Simulation summary

Compound	Space group	System	Theory	Remark	CH$_3$ adsorption energy (r2SCAN) [eV]
D023 ZrAl$_3$(114)	-	slab: large	r2SCAN meta-GGA	-	0.20
inverse spinel NiFe$_2$O$_4$(110)	Imma	-	r2SCAN meta-GGA	-	0.22
Sr$_3$Ni$_4$Ge$_4$	Immm	-	r2SCAN meta-GGA	+0.33 eV on another face	0.09
Y$_6$MnBi$_2$(0001)	P-62m	slab: large	r2SCAN meta-GGA	-	-0.35
CoMnO3	R-3	(0001) surface	r2SCAN meta-GGA	-	1.26
Sc$_2$Ni$_{21}$B$_6$(111)	Fm-3m	slab: large	r2SCAN meta-GGA	-	0.06